compound & space group & method & remark & mixing energy relative to HgTe and HgS in the F$\bar{4}$3m structure [meV atom⁻¹] \\
\hline
ordered HgTe$_{0.5}$S$_{0.5}$ & P$\bar{4}$m2, no. 115 & LDA & doubtful: it includes the strain energy of another functional's geometry & 31.10 \\